Computed values

antifluorite K2Se (Fm-3m), +1.5% biaxial strain in the (001) plane by PBEsol (remark: doubtful) → directional harmonic mean hole mass ⟨1/m_h*⟩⁻¹ 2.816 mₑ
SnGeN2 (Ima2), -2.25% biaxial strain in the (001) plane, other dimensions held by GLLB-SC → directional harmonic mean hole mass ⟨1/m_h*⟩⁻¹ 0.567 mₑ
Bi2 Hf1 O6 Pb1 (Pmm2) by SCAN (remark: doubtful) → directional harmonic mean hole mass ⟨1/m_h*⟩⁻¹ 1.131 mₑ
t-zirconium oxide by PBEsol (remark: doubtful) → directional harmonic mean hole mass ⟨1/m_h*⟩⁻¹ 1.562 mₑ
Cl3 O1 Sb1 (P4_2/mnm), at 1.5 gigapascals by rev-vdW-DF2 → directional harmonic mean hole mass ⟨1/m_h*⟩⁻¹ 2.009 mₑ
Ba2 Bi1 S6 Ta1 (Fm-3m) by r2SCAN → directional harmonic mean hole mass ⟨1/m_h*⟩⁻¹ 0.602 mₑ
Hf2 K1 O6 Y1 (Amm2) by SCAN → directional harmonic mean hole mass ⟨1/m_h*⟩⁻¹ 1.577 mₑ
Al2 Ca1 Hf1 O6 (P4/mmm) by LAK → directional harmonic mean hole mass ⟨1/m_h*⟩⁻¹ 0.849 mₑ
Hf2 Ir1 O8 Ta1 (Cmm2) by r2SCAN → directional harmonic mean hole mass ⟨1/m_h*⟩⁻¹ 1.845 mₑ
Cd1 S6 Sn5 (Pm), +1.5% biaxial strain parallel to (010) by r2SCAN → directional harmonic mean hole mass ⟨1/m_h*⟩⁻¹ 0.395 mₑ
ordered InSe0.5S0.5 (P-3m1) by PBE+D3(BJ) → directional harmonic mean hole mass ⟨1/m_h*⟩⁻¹ 0.185 mₑ, isotropic shear modulus μ (Hill approximation) 15.12 GPa, Young's modulus E in the Hill approximation 38.53 GPa, elastic stiffness coefficient c11 67.24 GPa, elastic stiffness coefficient c12 22.40 GPa
C1 O4 Si1 (P-3m1) by PBEsol (remark: doubtful) → directional harmonic mean hole mass ⟨1/m_h*⟩⁻¹ 1.252 mₑ